DFT results

Al$_{3}$NPAs (space group Imm2), -2% biaxial strain in the (001) plane
functional: PBEsol on HSE06 bands+SOC
remark: doubtful
electron mobility perpendicular to the strained plane at room temperature: 1397 cm²/(V s)

CuPt-ordered Ga$_{2}$PAs, +1% biaxial strain in the (0001) plane
functional: PBEsol on HSE06 bands+SOC
remark: doubtful
electron mobility perpendicular to the strained plane at room temperature: 998.6 cm²/(V s)
experimental value: GaP0.5As0.5 (alloy, F-43m): electron mobility 250 cm²/(V s) (single crystal, film, 1.5e+17 carriers per cm³, 300 K, epitaxial, n-type, Se, Te or Sn doped)

pseudocubic Si3P4 (space group P-43m), +1.5% biaxial strain in the (110) plane
functional: PBEsol on HSE06 bands+SOC
electron mobility perpendicular to the strained plane at room temperature: 192.8 cm²/(V s)
direction-averaged hole drift mobility at room temperature: 271.2 cm²/(V s)
hole mobility at room temperature averaged over directions in the strained plane: 142.6 cm²/(V s)
hole mobility perpendicular to the strained plane at room temperature: 528.5 cm²/(V s)

In3GaN4 (space group I-42m), +1% biaxial strain in the (001) plane
functional: PBEsol on HSE06 bands+SOC
remark: doubtful
electron mobility perpendicular to the strained plane at room temperature: 3555 cm²/(V s)
hole mobility perpendicular to the strained plane at room temperature: 62.33 cm²/(V s)

Sc$_{2}$CS (space group R3m), +1% biaxial strain in the (0001) plane
functional: PBEsol on HSE06 bands+SOC
electron mobility perpendicular to the strained plane at room temperature: 211.4 cm²/(V s)

Ge$_{2}$Si (space group P$\bar{3}$m1), -0.75% biaxial strain in the (0001) plane
functional: PBEsol on HSE06 bands+SOC
electron mobility perpendicular to the strained plane at room temperature: 1043 cm²/(V s)